Simulation summary

Within PBEsol, Hf substituting for Zr (site 3 of 3) in Zr5Ru (P4/mmm) (1 in 20) is found to have a substitution energy of 0.1 eV. A (100) slab of Nb₂RhCo₂ (P4/mbm) (slab thickness = 10.1 Å) was studied in HSEsol (remark: doubtful: it includes the strain energy of another functional's geometry), where its surface energy equals 3.2 J/m2. Within vdW-DF2, the N_C defect in Ti₂CSb (R-3m) (1 out of 7) is found to have a density of states within about 0.4 eV of the Fermi level of 0.839 states/eV per atom. The Pd_Se[0] defect in Ba₂PdSe (R-3m) (28-atom supercell, referenced to the pure elements) was studied in mBEEF (remark: doubtful: it includes the strain energy of another functional's geometry), where its formation energy equals 3.5 eV. Within HSE12s, CsH₂N (P2₁/m) is found to have a calculated band gap of 3.3 eV. Within HISS, MoTe₂ (molybdenum(IV) telluride) (P-6m2) is found to have a calculated band gap of 1.3 eV. Experimentally, MoTe2 (P63/mmc) has a band gap of 1.0 eV (indirect, bulk). Within HSE06, SrNi₂Zn₃ (P6/mmm) is found to have a volume of 17 Å³/atom. Zr5Ge4 (P63/mcm) was studied in optB88-vdW, where its density of states within about 0.4 eV of the Fermi level equals 0.534 states/eV per atom. Within HSE06, TaNb₂Mo₃ (Pmma) is found to have a density of states within about 0.4 eV of the Fermi level of 0.637 states/eV per atom. Within r²SCAN, Rh2AlGaGe (Cm) is found to have a density of 8.098 g/cm³, a mean distance to the nearest neighbour of 2.507 Å, a mean distance from Ga to its 11 nearest neighbours of 2.787 Å and a mean distance from Al to its 11 nearest neighbours of 2.769 Å. Within HSE06, a (100) slab of CdHg₄STe₄ (Imm2) (slab thickness = 6.8 Å) is found to have a calculated band gap of 1.6 eV. O substituting for S in rock-salt ScS (Fm-3m) (1 in 16) was studied in r²SCAN, where its substitution energy equals -0.8 eV. Within r²SCAN, the (110) surface of Cs3BAs2 (C2/c) (13.5 Å film) is found to have a calculated smallest direct gap of 1.700 eV. Within r²SCAN, Ni6SbTe2 (I4mm) is found to have a density of states within about 0.4 eV of the Fermi level of 0.677 states/eV per atom. The Sr_La defect in MgLaRhGe₂ (I-4m2) (1 out of 5) was studied in OFR2, where its density of states within about 0.4 eV of the Fermi level equals 0.546 states/eV per atom. The V_Sb[0] defect in Ba₂Mg₄Sn₃Sb (P-4m2) (supercell size: 40 atoms) was studied in r2SCAN+SOC, where its density of states within about 0.4 eV of the Fermi level equals 0.213 states/eV per atom. Within PBEsol, the Pb_Si defect (site 2 of 2) in CaZrMn₄Si₄ (P4/mmm) (1 out of 16) (remark: doubtful: the average over energy may be far from the value at the Fermi level itself, and can even change the other way) is found to have a spin polarisation near the Fermi level of 2.07 %. Within HSE06, Mo substituting for W (site 4 of 4) in NbW7 (P4/mmm) (1 in 28) is found to have a density of states within about 0.4 eV of the Fermi level of 0.307 states/eV per atom. A (010) slab of LaYPd₂In₄ (Amm2) (slab thickness = 6.8 Å) was studied in PBEsol, where its density of states within about 0.2 eV of the Fermi level equals 0.703 states/eV per atom. Within PBEsol, Hf2ZrCoCu2Al3 (Amm2) is found to have a calculated band gap of 0.0 eV. Within r²SCAN, the V_Ga[0] defect (site 1 of 3) in Ba₄Ga₃Ge (Pmm2) (supercell size: 32 atoms) is found to have a density of states within about 0.4 eV of the Fermi level of 0.774 states/eV per atom. Within PBEsol, Ga2SeTe2 (Cc) is found to have a lowest optical phonon at the zone centre (negative if imaginary) of 36.52 cm⁻¹. The Sr_Rb defect in Rb₂MnBr₄ (I4/mmm) (1 out of 8) was studied in r²SCAN, where its substitution energy equals 0.7 eV. A (101) slab of Co₄PdAl₅ (P4/mmm) (slab thickness = 5.5 Å) was studied in PBEsol, where its density of states within about 0.2 eV of the Fermi level equals 0.787 states/eV per atom, its spin polarisation near the Fermi level equals -37.99 % and its largest spin moment on one atom equals 1.363 μB.